First-principles data

According to r2SCAN+rVV10, C11b Cr2Al (uniaxial [100] strain of -2%) has a DOS within ~0.2 eV of EF of 0.776 states/eV per atom, an avg. Fermi velocity vF of 3.042 10⁵ m/s, a total energy per atom referenced to zero strain of 5.054 meV atom⁻¹ and a longitudinal stress in uniaxial tension (+) or compression (−) of -6.748 GPa.